First-principles data

crystal & symmetry & measured & method & ΔE$_{f}$ [eV atom⁻¹] \\
\hline
triclinic Na$_{2}$W$_{4}$O$_{13}$ & #2 & - & HSEsol & -2.12 \\
La2(Te2O5)(SO3)(SO4) & P1 & - & r2SCAN+rVV10 & -2.09 \\
orthorhombic Y$_{2}$Zn$_{2}$Se$_{5}$ & #20 & - & r2SCAN+rVV10 & -1.48 \\
triclinic Cu$_{2}$SiO$_{3}$(SeO$_{3}$) & #1 & - & r2SCAN+rVV10 & -1.45 \\
Zr2AuIn2 & I41/amd & - & r²SCAN & -0.46 \\
BiPt2O4 & I41/a & - & r²SCAN & -0.86 \\
HfVZn2 & R3m & - & r²SCAN & -0.20 \\
monoclinic Rh$_{3}$SbTe$_{5}$ & #6 & - & r2SCAN+rVV10 & -0.51 \\
triclinic Cu$_{2}$Zr$_{2}$O$_{5}$ & #2 & - & r²SCAN & -2.49 \\
Ga(CO3)F & P21/c & - & r²SCAN & -1.91 \\
monoclinic SrWBS$_{5}$ & #14 & - & r²SCAN & -1.06 \\
Zr6O2N & Pnnm & - & r²SCAN & -1.76 \\
PtAlCrSe4 & P-4m2 & - & r2SCAN+rVV10 & -0.48 \\
tetragonal Sr$_{2}$RuO$_{5}$ & #124 & - & r²SCAN & -2.05 \\
tetragonal Zr$_{2}$PtSb$_{3}$ & #115 & - & r2SCAN+rVV10 & -0.72 \\
A15 Cr$_{3}$Ge & - & - & GGA-PBEsol & -0.17 \\
hexagonal ScNb$_{3}$B$_{8}$ & #191 & - & r²SCAN & -0.86 \\
monoclinic LiBe$_{3}$BO$_{5}$ & #4 & - & r²SCAN & -2.79 \\
cubic NaNbO$_{3}$ & #227 & NaNbO3 (Pbcm): formation enthalpy -1315.9 kJ/mol (298 K) & r²SCAN & -2.62 \\
orthorhombic FeB$_{2}$ & #62 & - & r²SCAN & -0.14 \\
tetragonal Cu$_{6}$NiAl$_{7}$Te$_{14}$ & #115 & - & r²SCAN & -0.40 \\
orthorhombic Mn$_{3}$Zn$_{2}$Ge$_{5}$ & #63 & - & r²SCAN & -0.05 \\
BaPdSc2O6 & Cmcm & - & r2SCAN+rVV10 & -2.74 \\
tetragonal RuHfSr$_{2}$O$_{6}$ & #87 & - & r²SCAN & -2.84 \\
MoSeF7 & P-1 & - & r2SCAN+U+rVV10 & -2.22 \\
MgMn3O4 & P-43m & - & HSE06 & -2.10 \\
monoclinic Nb$_{4}$Si$_{3}$ & #15 & - & r²SCAN & -0.66 \\
orthorhombic LuSc$_{3}$O$_{6}$ & #73 & - & r²SCAN & -3.85 \\
orthorhombic Mg$_{2}$Ge$_{2}$O$_{4}$(O$_{2}$) & #51 & MgGeO3 (phase not stated): formation enthalpy -1208.3 kJ/mol (298 K) & r²SCAN & -1.72 \\
Mn3FeRuW3O16 & C2 & - & r2SCAN+U & -2.02 \\
CrB2 & R-3m & CrB2 (hexagonal, P6/mmm): formation enthalpy -125.5 kJ/mol (298 K) & r²SCAN & -0.32 \\
tetragonal SrCoPd & #129 & - & r²SCAN & -0.05 \\